formula; case; functional; remark; IIR per cell (E ⊥ surface) [km/mol]
hydroxylated α-cristobalite SiO2(101) (single silanols, 4.9 OH/nm²); band of the O-H stretch of OH bonded to Ge (one mode per cell) at the reacting site after the step Ge-O-H* + HfCl4 → Ge-O-HfCl3* + HCl (earlier: GeCl4 binds at O-H and loses Cl as HCl, then H2O replaces the grafted group's Cl with OH, releasing HCl (three times)), 1.6 nm² cell; r2SCAN+rVV10; "not checked against measurements; the product may have lower forms"; 8.1
Si(100)-(2×1), with one H on each dimer atom; "band of the skeletal bend at C bonded to three C and N (mixed with the rock of CH3 bonded to C; skeletal bend at Mo bonded to three N and Si; the higher in wavenumber of 2 such; one mode per cell) at the reacting site after the step Si-H* + Mo(NtBu)2(NMe2)2 → Si-Mo(NtBu)2(NMe2)* + HNMe2, 1.2 nm² cell"; r2SCAN+rVV10; "not checked against measurements; the product may have lower forms"; 0.0